orthorhombic Hf₃P₂(001) surface (space group Pnma, no. 62), terminated by a half-occupied layer of P, with Hf beneath by r2SCAN meta-GGA → surface formation energy 1.83 J m⁻²
Y2Rh3Ge (space group R-3m), (01-12) surface, ending in half a plane of RhGe over Y by r2SCAN meta-GGA → surface formation energy 1.56 J m⁻²
monoclinic Ca₂MnHfO₆(010) surface (space group P2₁/c, no. 14), O-terminated, with O and Ca beneath by r2SCAN+U → surface formation energy 1.50 J m⁻²
monoclinic Zn₂MoO₄(TeO₃) (space group P2₁, no. 4), (101) surface plane, O-terminated, with OTe, MoO, 2 O, ZnO₂ and Zn beneath by r2SCAN meta-GGA → surface formation energy 0.52 J m⁻²
AgBi3O6 (space group P2/m), (110) surface, ending in O over O and O by r2SCAN meta-GGA → surface formation energy 0.40 J m⁻²
trigonal Ba₃OS₂(101̄3) surface (space group P3̄m1, no. 164), terminated by a half-occupied layer of O, with Ba beneath by r2SCAN+rVV10 → surface formation energy 0.53 J m⁻²
Y3Pt (space group Pnma), (100) surface, ending in Y over Pt by r2SCAN meta-GGA → surface formation energy 1.19 J m⁻²
Li3SbS3 (space group Pna21), (100) surface, ending in S over Li by r2SCAN meta-GGA → surface formation energy 0.28 J m⁻²